Calculated properties

| Crystal | Case | Functional | Remark | Transition level above valence band of GaN (-1/-2) [eV] | Transition level below conduction band of GaN (-1/-2) [eV] | Transition level above valence band of amorphous SiO2 (-1/-2) [eV] | Transition level below conduction band of amorphous SiO2 (-1/-2) [eV] |
|---|---|---|---|---|---|---|---|
| interstitial oxygen near the interfaces of SiO<sub>2</sub> with the two polar faces of GaN | depth 0.1 Å in GaN from interface 1 between Ga-face (0001) GaN and SiO<sub>2</sub>, coordinated by 2 Si at q = 0, by 2 Ga at q = -2 | HSE06 | one site in one model; this method missed its lab check | 2.17 | 1.04 | 3.22 | 4.25 |